{"formula": "Cd₃ZnTe₄", "sg": "Pm", "xc": "DFT (LDA)", "hole effective mass (harmonic mean over directions) [mₑ]": 0.141}
{"formula": "KLaZrTiO₆", "sg": "P2/m", "xc": "DFT-r2SCAN", "remark": "doubtful", "hole effective mass (harmonic mean over directions) [mₑ]": 1.422}
{"formula": "Pb3HfZr2O9", "sg": "P3m1", "case": "+3% biaxial strain in the (0001) plane, other dimensions held", "xc": "DFT-PBEsol", "remark": "doubtful", "hole effective mass (harmonic mean over directions) [mₑ]": 1.017}
{"formula": "stannite CZGeS", "case": "at 4 GPa", "xc": "DFT-PBEsol", "hole effective mass (harmonic mean over directions) [mₑ]": 0.306}
{"formula": "Cs₃ZnCl₅", "sg": "I4/mcm", "case": "-1.5% uniaxial strain along [110]", "xc": "DFT-PBEsol", "remark": "doubtful", "hole effective mass (harmonic mean over directions) [mₑ]": 2.063}
{"formula": "Ga₂Al₅P₂As₅", "sg": "R3m", "case": "-4.5% uniaxial strain along [1-100]", "xc": "DFT-PBE", "hole effective mass (harmonic mean over directions) [mₑ]": 0.204, "strain-induced change in total energy [meV/atom]": 16.32, "applied uniaxial stress (σ > 0 for tension) [GPa]": -4.975}
{"formula": "NaBaLaTeO6", "sg": "F-43m", "xc": "DFT-PBE", "remark": "doubtful", "hole effective mass (harmonic mean over directions) [mₑ]": 1.461}
{"formula": "Mg₃CdSe₂Te₂", "sg": "Pmmm", "xc": "DFT-r2SCAN", "hole effective mass (harmonic mean over directions) [mₑ]": 0.461}
{"formula": "GeTiO₄", "sg": "Cmmm", "xc": "PW91", "hole effective mass (harmonic mean over directions) [mₑ]": 1.714}
{"formula": "silicon(IV) oxide (SiO₂)", "sg": "P1", "case": "+2% biaxial strain in the (001) plane", "xc": "DFT-PBEsol", "remark": "doubtful", "hole effective mass (harmonic mean over directions) [mₑ]": 4.913}
{"formula": "Ba₂ZrTiO₆", "sg": "P4/mmm", "case": "at 8 GPa", "xc": "PBE+U", "remark": "doubtful", "hole effective mass (harmonic mean over directions) [mₑ]": 1.221}
{"formula": "In2Ga3AlN6", "sg": "P3m1", "xc": "DFT-r2SCAN", "hole effective mass (harmonic mean over directions) [mₑ]": 0.549}
{"formula": "SrCaMoWO₈", "sg": "I4̄", "case": "+3% biaxial strain in the (001) plane", "xc": "DFT-r2SCAN", "remark": "doubtful", "hole effective mass (harmonic mean over directions) [mₑ]": 2.829}
{"formula": "Li2CdSiSe4", "sg": "I-4", "case": "+2.4% biaxial strain in the (001) plane", "xc": "DFT-PBEsol", "hole effective mass (harmonic mean over directions) [mₑ]": 0.798, "strain-induced change in total energy [meV/atom]": 2.456, "average in-plane stress (σ_xx + σ_yy)/2 (tensile > 0) [GPa]": 0.688}
{"formula": "NaBaZrBiO₆", "sg": "F4̄3m", "case": "+1% biaxial strain in the (001) plane, other dimensions held", "xc": "DFT-PBEsol", "remark": "doubtful", "hole effective mass (harmonic mean over directions) [mₑ]": 1.464}
{"formula": "Ge₃Si₁₁", "sg": "Imm2", "case": "+3% uniaxial strain along [100], other dimensions held", "xc": "DFT-r2SCAN", "hole effective mass (harmonic mean over directions) [mₑ]": 0.201, "strain-induced change in total energy [meV/atom]": 10.43, "applied uniaxial stress (σ > 0 for tension) [GPa]": 5.298}
{"formula": "barium aluminum niobate (Ba₂AlNbO₆)", "sg": "Fm3̄m", "xc": "r2SCAN+rVV10", "remark": "doubtful", "hole effective mass (harmonic mean over directions) [mₑ]": 1.226}
{"formula": "Ge₃Si₃N₈", "sg": "P6̄", "xc": "DFT-PBEsol", "remark": "doubtful", "hole effective mass (harmonic mean over directions) [mₑ]": 4.397}
{"formula": "CdZn₃O₄", "sg": "C2/m", "xc": "DFT (LDA)", "remark": "doubtful", "hole effective mass (harmonic mean over directions) [mₑ]": 0.740}
{"formula": "calcite-type scandium orthoborate", "case": "+2% biaxial strain in the (11-20) plane", "xc": "vdW-DF-cx", "hole effective mass (harmonic mean over directions) [mₑ]": 1.633}
{"formula": "aluminum orthotantalate (AlTaO₄)", "sg": "Cmc2₁", "case": "+0.75% biaxial strain in the (001) plane", "xc": "DFT-r2SCAN", "remark": "doubtful", "hole effective mass (harmonic mean over directions) [mₑ]": 1.272}
{"formula": "germanium(II) selenide (GeSe)", "case": "2D form, +2.4% uniaxial strain along a shortest lattice vector", "xc": "DFT (LDA)", "remark": "doubtful", "hole effective mass (harmonic mean over directions) [mₑ]": 0.094}
{"formula": "tin monocarbide (SnC)", "sg": "P6₃mc", "xc": "WC", "hole effective mass (harmonic mean over directions) [mₑ]": 0.208}
{"formula": "CdHgZn₂S₄", "sg": "P3m1", "xc": "DFT-PBEsol", "hole effective mass (harmonic mean over directions) [mₑ]": 0.405}